amorphous SiO2 with 4.1 OH per nm², reaction O-H* + Ru(EtCp)2 → O-Ru(EtCp)* + EtCpH (Ru(EtCp)2 = bis(ethylcyclopentadienyl)ruthenium) at a full inhibitor layer of CF3COOH (bound by CF3COOH + OH* → C2O2F3* + H2O; 3.4 per nm²), less one molecule per cell,, 1.45 nm² cell, gas at 10 Pa; transition-state theory on rev-vdW-DF2//r²SCAN+rVV10 (remark: not checked against measurements; one patch of a glass that a learned potential made; the separated products may be too high; the slab has a lower form; with estimated vibrations); activation energy from the local Arrhenius slope for gaseous product desorption at 250 °C: 0.73 eV; log10[k_des(product) (s⁻¹)] at 250 °C: 10.7